Calculations on the pyrochlore Gd2Ru2O7 (211) surface with r²SCAN yield a surface energy γ of 1.66 J/m².

With r²SCAN, we obtain for the (11-20) surface of Ti2Mn3Ge (P63/mmc) a surface energy γ of 1.71 J/m².

Calculations on the (21-33) surface of Ti2Nb3Mo4 (P-3m1) with r²SCAN yield a surface energy γ of 2.77 J/m².

Calculations on the Nd2Co3Al9 (110) surface (Cmcm) (spin-unpolarized) with r²SCAN yield a surface energy γ of 1.62 J/m².

With r²SCAN, we obtain for the MnNiAs (210) surface (Pnma) a surface energy γ of 0.91 J/m².

With r²SCAN+rVV10, we obtain for the (101) surface of Hf4GaP (P4/mcc) a surface energy γ of 2.32 J/m².

With r²SCAN, we obtain for the Sr4Ca11CrO16 (103) surface (I4/mmm) (remark: may be polar) a surface energy γ of 0.88 J/m².

Calculations on the C14 Mo2Co3Si (0001) surface with r²SCAN yield a surface energy γ of 2.75 J/m².

Calculations on the (100) surface of Ag16Al16Te7Se24S (C2) with r²SCAN (remark: perhaps lowered by a distortion) yield a surface energy γ of 0.55 J/m².

With r²SCAN+rVV10, we obtain for the Ba2Sn (001) surface (Pnma) a surface energy γ of 0.55 J/m².

With PBEsol, we obtain for the Heusler Ni2HfAl (110) surface (spin-unpolarized) a surface energy γ of 1.96 J/m².

With r²SCAN, we obtain for the NdMg2Ag (331) surface (Fm-3m) a surface energy γ of 0.85 J/m².

With r²SCAN, we obtain for the (21-31) surface of NaNd3GeS7 (P63) a surface energy γ of 0.72 J/m².

Calculations on the K2Cu2ZrTe4 (110) surface (Fmm2) with r²SCAN+rVV10 yield a surface energy γ of 0.27 J/m².

With r²SCAN, we obtain for the Hf2TiN2 (20-1) surface (C2/m) a surface energy γ of 1.78 J/m².

With r²SCAN, we obtain for the (001) surface of Y2Co3Al9 (Cmcm) (no spin) a surface energy γ of 1.75 J/m².

Calculations on the MgGa2Te2Se2 (130) surface (C2) with r²SCAN+rVV10 yield a surface energy γ of 0.57 J/m².

With r²SCAN+rVV10, we obtain for the Rb2Pb2Te3 (100) surface (C2/c) a surface energy γ of 0.30 J/m².

Calculations on the Hf4GaN2 (130) surface (Cmcm) with PBEsol yield a surface energy γ of 1.85 J/m².

With r²SCAN, we obtain for the (120) surface of AgCu2PS4 (Pmn21) a surface energy γ of 0.23 J/m².

Calculations on the Ca2Si5N8 (110) surface (Cc) with r²SCAN yield a surface energy γ of 1.86 J/m².

With r²SCAN, we obtain for the ErBiO3 (11-20) surface (R3c) (remark: perhaps lowered by a distortion) a surface energy γ of 0.95 J/m².

With r²SCAN+rVV10, we obtain for the (201) surface of Pb2HfF8 (C2/m) a surface energy γ of 0.36 J/m².

With r²SCAN+rVV10, we obtain for the TlNdTe2 (0001) surface (R-3m) (remark: may be polar) a surface energy γ of 0.69 J/m².

With r²SCAN, we obtain for the CuAl2-type Mo2B (312) surface a surface energy γ of 3.23 J/m².

With r²SCAN, we obtain for the Y2InSn3 (131) surface (Cmmm) a surface energy γ of 0.75 J/m².

With r²SCAN+U, we obtain for the Mg2MnNb2O8 (311) surface (C2/c) a surface energy γ of 1.12 J/m².

With r²SCAN, we obtain for the (21-30) surface of Zr4Ti3 (P63/m) a surface energy γ of 1.82 J/m².

With r²SCAN, we obtain for the RhAsSe (201) surface (P2_13) a surface energy γ of 1.39 J/m².

Calculations on the (113) surface of ScZr9Al2 (P4/mmm) with r²SCAN yield a surface energy γ of 1.67 J/m².

Calculations on the AgHg2GaSe4 (101) surface (I-42m) with r²SCAN (remark: perhaps lowered by a distortion) yield a surface energy γ of 0.23 J/m².

With r²SCAN+rVV10, we obtain for the (001) surface of Sb4(TeO4)(PO4)3 (Cm) a surface energy γ of 0.25 J/m².